DFT results

At the HSE06 (relaxed in HSE06) level, O-site vacancy in amorphous quaternary In–Ga–Zn–O, In:Ga:Zn = 1:3:6 (154-atom model no. 2, EF = E_CBM, chemical potential from ½O2) (remark: a learned potential made the glass; not checked against measurements; corrected for the glass's own relaxation) shows an E_form,min + E_mig (long-range), charge +2 of 4.24 eV.
According to rev-vdW-DF2, an adlayer of atomic I on Si-terminated TiSi(210) (axes b < c < a) (0.97 nm² cell) has a work function Φ at 1.0 nm⁻² of 4.72 eV, a layer-averaged Bader charge of the adsorbates at a surface density of 1.0 nm⁻² of -0.48 e, a work function Φ at 3.1 nm⁻² of 4.78 eV, a layer-averaged Bader charge of the adsorbates at a surface density of 3.1 nm⁻² of -0.45 e, a work function Φ at 4.1 nm⁻² of 4.76 eV and a layer-averaged Bader charge of the adsorbates at a surface density of 4.1 nm⁻² of -0.45 e.
According to PBEsol on HSE06 geometries, an oxygen divacancy in alpha-quartz silicon(IV) oxide (space group P3221, trigonal) (charge -1, spin 1/2, about C2 symmetry, nucleus: Si with 3 O at 1.66 to 1.68 Å and 1 Si at 2.53 Å, 2.53 Å from the atom with the most spin, mean of 2 alike) has an atomic spin population (Voronoi partitioning) of 0.193 electrons.
According to r2SCAN+rVV10, a slab model of the monoclinic HfO2 (010) surface (P21/c, free-standing, 6 cation layers) (1 × (O → 2 Cl) per face per cell, cell area 26 Å²) (remark: not checked against measurements) has a surface energy per unit area (mean of both faces, relative to the crystal and free HCl and H2O at 0 K) of 1.4 J m-2, an energy measured from bulk monoclinic (P21/c) and reservoirs of free HCl and H2O at 0 K of 377.4 meV per cation, a surface reaction energy for HCl on the bare film, per O swapped for 2 Cl with H2O eliminated (negative if downhill) of -0.689 eV, a size of the vacuum-level shift from one face to the other of 0.02 eV and a ΔIP vs. bare film (bulk VBM reference, mean of both surfaces) of 0.34 eV.
According to r2SCAN+rVV10, (Li, Sc)-codoped ZnO in the rocksalt structure (25% and 25% of cation sites, respectively) (fully relaxed, single Zn24Li12Sc12O48 SQS) (remark: this method missed its lab check) has a ΔE relative to wurtzite of -134.7 meV per formula unit.
According to RPBE at r2SCAN's lattice, a complex of a native O interstitial and a substitutional Mo impurity at the In site in bixbyite diindium trioxide (charge +3, C1 symmetry, local vibrational mode: the only one found about its light atoms, mainly a stretch of O-O) (remark: its lab check passed, but had no case like this; the defect has a further local mode, which wasn't calculated) has an ω_harm of 903 cm-1.
According to r2SCAN+rVV10//rev-vdW-DF2, the elementary step Ir(C2H5)Cl2* + * → Ir(C2H4)Cl2* + H* on Ir(111) (remark: the same calculation in rev-vdW-DF2 missed its lab check; further bonds break past the saddle) has an Ea from the adsorbed reactant of 0.03 eV.
At the r2SCAN ΔSCF on r2SCAN+rVV10 geometries level, a surface O atom (bonded to Mo of the adsorbate; 2.7 Å above the adsorbate-free surface's top heavy atom) beside the adsorbed product of the step MoO2Cl* → MoO2* + Cl* (earlier: MoO2Cl2 dissociates at its bond to Cl) on bare wurtzite ZnO(10-10) (coverage 0.75 per nm²) (remark: its lab check passed, but had no case like this; the product may have lower forms) shows an O 1s binding energy (referenced to the vacuum level of the adsorbate-free surface, calibrated to one measured line) of 535.52 eV, an EB(O 1s) − EB(substrate O 1s) of 0.05 eV, an O 1s initial-state shift vs. the substrate line of 0.09 eV and a final-state contribution to the O 1s core-level shift relative to the substrate peak of -0.04 eV.